First-principles data

corundum (Al2O3), Sb replacing Al (Sb_Al), net spin 1 μB at charge -3 and 0 μB at charge -4, in a metastable form at charge -3 / HSE (remark: one charge is never the lowest (negative U); an unsure charge correction) / (3-/4-) charge transition level above the VBM: 7.22 eV / (3-/4-) charge transition level below the CBM: 0.89 eV
gas-phase dissociation APTES → CH3CH2OSi(CH2CH2)(OCH2CH3)2 + CH2NH2, parent molecule: (3-aminopropyl)triethoxysilane / B2GP-PLYP-D3(BJ)//ωB97X-D3(BJ) (remark: not checked against measurements) / bond dissociation energy D_0: 3.28 eV
elementary step CH3CHCH2* + * → CH2CHCH2* + H* on Ir(111) / rev-vdW-DF2 (remark: this method missed its lab check) / activation energy from the adsorbed reactant: 0.54 eV / transition-state energy referenced to the vapor-phase reactant: -0.82 eV
t-phase ZrO2 (space group P42/nmc) with 12.5 cation% Ce, stress-free, one quasi-random Zr28Ce4O64 cell / r²SCAN / smallest pseudocubic lattice constant: 5.137 Å / intermediate axis length of the pseudocubic unit cell: 5.139 Å / max(apc, bpc, cpc): 5.260 Å
Au self-diffusion along the Σ11 (113)[1-10] symmetric tilt grain boundary in fcc Au / GGA-PBEsol (remark: the same calculation in r2SCAN missed its lab check) / v_Au migration energy, [1-10] direction: 0.20 eV / v_Au migration energy, [33-2] direction: 0.58 eV
gas-phase reaction cyclo[C(CH2CH3)CH2CH2CH2CH2CH] → cyclo[C(CH2CH3)CH2CH2CH2CHCH] + H / rev-vdW-DF2//PBE0-D3(BJ) (remark: not checked against measurements) / enthalpy change for the reaction at 298 K: 335.8 kJ/mol
the gas-phase ion-pair formation e⁻ + SiF → Si⁺ + F⁻ + e⁻ / r2SCAN-D4//ωB97X-D3(BJ) (remark: not checked against measurements) / reaction threshold energy from thermochemistry at 0 K: 11.05 eV
diamond-cubic Ge, C at a substitutional site (C_Ge), neutral, 1e20 defects/cm³ / HSE06 (partly with r2SCAN force constants) + T-matrix and Boltzmann transport (remark: the same calculation in r2SCAN missed its lab check) / average phonon-defect scattering rate at 0.5 THz: 0.010 ns⁻¹ / average phonon-defect scattering rate at 1 THz: 0.18 ns⁻¹ / average phonon-defect scattering rate at 1.5 THz: 1.2 ns⁻¹ / average phonon-defect scattering rate at 2 THz: 11 ns⁻¹ / average phonon-defect scattering rate at 3 THz: 74 ns⁻¹ / average phonon-defect scattering rate at 4 THz: 87 ns⁻¹